At the r²SCAN level, a neutral F vacancy (site 1 of 3) in Rb3RhF6 (P-1) (30-atom cell, from the pure elements) shows a defect formation enthalpy ΔH$_{f}$ of 4.39 eV.
At the SCAN+rVV10 level, the (010) InGaTe$_{3}$ surface (#9) (film 19.2 angstroms in thickness) shows an electron affinity (EA) of 4.33 eV.
According to r²SCAN, the point defect $\mathrm{Pt_{i}}$[0] in Ti$_{3}$Pt$_{4}$Si$_{4}$ (#12) (relative to the pure elements, supercell of 33 atoms) has a defect formation enthalpy ΔH$_{f}$ of 1.20 eV.
According to r2SCAN+SOC, the point defect $\mathrm{V_{Pd}}$[0] (site 2 of 2) in Ca$_{5}$Pd$_{2}$Ge (#69) (relative to the pure elements, supercell of 32 atoms) (remark: doubtful: it includes the strain energy of another functional's geometry) has a defect formation enthalpy ΔH$_{f}$ of 1.83 eV.
At the HSE level, Nb7C3N4 (P-6m2) shows a formation energy of -0.86 eV/atom.
According to GGA-PBEsol, Cs2NaTiBr6 (Fm-3m) has a near-Fermi-level density of states (DOS, window half-width ≈ 0.2 eV) of 0.716 states/eV per atom, a degree of spin polarisation around E$_{F}$ of 100 %, a shear modulus (VRH average) of 10.44 GPa, a Young's modulus (Voigt–Reuss–Hill average) of 26.56 GPa, a C11 of 38.48 GPa and a C12 of 9.85 GPa.
At the r²SCAN level, Ge substituting for Si in LiAlSi (F-43m) (1 in 16) shows a theoretical largest spacing between adjacent energy levels near the Fermi level of 0.265 eV and a theoretical energy gap between occupied and unoccupied states of 0.265 eV.
According to PET-OMAD-S (machine-learned potential), Rh$_{2}$PtIn (#139) has a shear modulus (VRH average) of 83.22 GPa, a Young's modulus (Voigt–Reuss–Hill average) of 222.9 GPa, a C11 of 310.0 GPa, a C12 of 171.0 GPa, a C13 of 203.5 GPa and a C33 of 313.2 GPa.
According to HISS, AmI2 (P21/c) has a maximum local spin moment of 6.740 μB.
According to GGA-PBEsol, the point defect $\mathrm{Ti_{Sc}}$ (site 3 of 4) in YSc$_{7}$N$_{8}$ (#47) (1/14 substitution) has a ΔE$_{sub}$ of 0.25 eV.
At the r²SCAN level, the (001) surface of YNiGe2 (Cmcm) (6.2 Å film) shows a surface formation energy of 1.19 J/m2.
According to HISS, the (0001) Mg$_{4}$PdZn$_{2}$ surface (#166) (film 7.2 angstroms in thickness) has a theoretical E$_{gap}$ of 0.00 eV.